Simulation summary

formula, space group, system, theory, hole mass (harmonic mean over directions) [m_e]
K4Cu2SbBi, Amm2, -, mBJ, 0.810
alpha-zirconium nitride chloride, -, "two-dimensional crystal, 2-layer", r2SCAN+D3(BJ), 0.486